1. monoclinic MgPb₃S₄ in #12: DFT-HSE06 avg. NN distance at the Pb site (6 neighbors) 2.979 Å